DFT results

An indium dopant on a lead site (In_Pb) in Rb4PbBr6 (space group R-3c) (1 in 4) was studied in DFT-r2SCAN, where its calculated widest band gap in the vicinity of the Fermi level equals 2.092 eV and its calculated HOMO-LUMO gap equals 0.537 eV.